Computed values

Compound, System, Theory, Remark, Result
Sn_Ga defect near the interface between amorphous HfO₂ and the amorphous InGaZnO₄ beneath it, "2.9 Å into the amorphous InGaZnO4 from interface 1, at a site bonded to 4 O, Fermi level at the VBM of amorphous InGaZnO4, against grey Sn and α-Ga", HISS, one site in one model; a hybrid's energy for a metal is a doubtful reference; not checked against measurements, defect formation energy E_f for q = +1 -2.25 eV
Ti_Al defect near the interface between amorphous Al₂O₃ and the amorphous InGaZnO₄ beneath it, "0.5 Å into the amorphous Al2O3 from interface 2, at a site bonded to 4 O, Fermi level at the VBM of amorphous InGaZnO4, against hcp Ti and fcc Al", HSE06, one site in one model; a hybrid's energy for a metal is a doubtful reference; not checked against measurements, defect formation energy E_f for q = +1 -2.94 eV; defect formation energy E_f for q = 0 0.83 eV